{"formula": "SnBeP2", "sg": "P-4m2", "case": "temperature: 300, grain: 20", "xc": "r²SCAN", "largest principal value of the r2SCAN BTE lattice thermal conductivity tensor at 300 K [W/mK]": 51.26, "Tr(κ_L)/3 of the isotopically pure material at 300 K (BTE, r2SCAN functional) [W/mK]": 52.51, "four-phonon contribution to the total scattering rate of heat-carrying phonons at 300 K (BTE, r2SCAN) [%]": 5.7, "phonon mean-free-path at a normalised accumulated thermal conductivity of 0.5 at 300 K (Peierls–Boltzmann equation, r²SCAN) [nm]": 172.2, "phononic thermal conductivity κ_ph parallel to the crystallographic a axis at 300 K from the BTE at the r2SCAN level [W/mK]": 51.26, "r2SCAN lattice thermal conductivity κ_L in the b direction at 300 K from the phonon Boltzmann equation [W/mK]": 51.26}
{"formula": "TaAs", "sg": "P-6m2", "xc": "r²SCAN+rVV10, for the best-conducting or the mean polarisation", "remark": "above a zero of ε1 at 0.33 eV that is too damped to count", "energy of the lowest-lying plasmon mode for the most conducting or the mean polarization [eV]": 21.19}
{"formula": "Be2Hf3Ge2", "sg": "Immm", "case": "spin-orbit: if heavy", "xc": "the bands' velocities (r²SCAN, with PBEsol's spin-orbit correction)", "r2SCAN plasma frequency [eV]": 3.85}
{"formula": "Nb12HfO29", "sg": "I-4m2", "case": "wavelength: 633, thickness: 10", "xc": "r²SCAN, from the optical spectrum", "ω_p,intra [eV]": 2.88}
{"formula": "ZnMgAsI", "sg": "P-3m1", "case": "temperature: 900, bands: hse06, carriers: holes, doping: 19", "xc": "perturbation theory (r²SCAN)", "clamped-ion permittivity ε_∞ used for AMSET transport calculations": 7.1}
{"formula": "Zr6N5", "sg": "C2/m", "xc": "r²SCAN", "incompressibility [GPa]": 231}
{"formula": "AlZnSbTe", "sg": "Pmn21", "xc": "r²SCAN+rVV10", "cell volume per atom [Å3/atom]": 28.6}
{"formula": "WMgO4", "sg": "Cmmm", "xc": "r²SCAN, harmonic", "minimum optical phonon frequency at q = 0 (r2SCAN, imaginary given as negative) [cm^-1]": -215, "max. phonon frequency at q = 0 (r2SCAN, without NAC) [cm^-1]": 872, "lowest r2SCAN vibrational frequency among modes that double the unit cell (negative for an imaginary mode) [cm^-1]": -183, "r2SCAN most negative phonon frequency (0 if no imaginary modes) [cm^-1]": -215, "maximum phonon frequency (r2SCAN) [cm^-1]": 904, "experimental value": "WMgO4 (wolframite, P2/c): highest zone-centre phonon = 916.8 cm⁻¹ (highest Raman-active mode (Ag); infrared modes not listed, Raman spectroscopy)"}